DFT results

Crystal; Case; Theory; Remark; Result
unfunctionalized Cu2O(111); ordered monolayer of the carboxylic acid C12H24O3 (R-COOH → RCOO* + H*, R = 11-hydroxyundecyl, H* on a surface anion); rev-vdW-DF2; "this kind of calculation missed its lab check; a non-stoichiometric surface may be more stable; at one density or more, not every molecule is bonded to the surface; at one density or more, protons moved, so the layer isn't quite the equation's product; at one density or more, includes a rearrangement of the surface"; grafting density σ with the lower energy per molecule (tested at 3.23 and 4.84) 3.23 molecules/nm²
bare anatase TiO2(101); ordered monolayer of the alcohol C8H18O (R-OH → RO* + H*, R = octyl, H* on a surface anion); rev-vdW-DF2; "this kind of calculation missed its lab check; at one density or more, protons moved, so the layer isn't quite the equation's product"; energetically most favorable coverage on a per-molecule basis (out of 2.58, 3.45 and 5.17) 5.17 molecules/nm²
(110) face of bare molybdenum; ordered monolayer of the alkyne C10H18 (R-C≡CH → RCC* + ½ H2, R = octyl); optB88-vdW on rev-vdW-DF2 geometries; this kind of calculation missed its lab check; energetically most favorable coverage on a per-molecule basis (out of 3.58, 4.09 and 4.77) 3.58 molecules/nm²
unfunctionalized TiN(100); ordered monolayer of the phosphonic acid C18H39O3P (R-PO(OH)2 → RPO3* + H2, R = octadecyl); BEEF-vdW on rev-vdW-DF2 geometries; "this kind of calculation missed its lab check; at one density or more, includes a rearrangement of the surface"; energetically most favorable coverage on a per-molecule basis (out of 3.2, 3.74 and 4.48) 3.20 molecules/nm²
bare Cu(111); ordered monolayer of the carboxylic acid C9H18O2 (R-COOH → RCOO* + ½ H2, R = octyl); optB88-vdW on rev-vdW-DF2 geometries; this kind of calculation missed its lab check; energetically most favorable coverage on a per-molecule basis (out of 3.64, 4.55 and 5.21) 4.55 molecules/nm²
(0001) face of bare ruthenium; ordered monolayer of the alkyne C6H10 (R-C≡CH → RCC* + ½ H2, R = butyl); rev-vdW-DF2; this kind of calculation missed its lab check; energetically most favorable coverage on a per-molecule basis (out of 3.97, 4.54 and 5.29) 3.97 molecules/nm²
α-cristobalite SiO2(101) (4.9 single silanols/nm²); ordered monolayer of the silanetriol C11H26O4Si (O-H* + R-Si(OH)3 → O-Si(OH)2R* + H2O, R = 11-hydroxyundecyl); BEEF-vdW on rev-vdW-DF2 geometries; "this kind of calculation missed its lab check; the silanes aren't cross-linked"; grafting density σ with the lower energy per molecule (tested at 2.45 and 4.9) 2.45 molecules/nm²
clean monoclinic WO3(001); ordered monolayer of the sulfonic acid C18H38O3S (R-SO3H → RSO3* + H*, R = octadecyl, H* on a surface anion); rev-vdW-DF2; "this kind of calculation missed its lab check; at one density or more, protons moved, so the layer isn't quite the equation's product"; grafting density σ with the lower energy per molecule (tested at 1.84 and 3.69) 3.69 molecules/nm²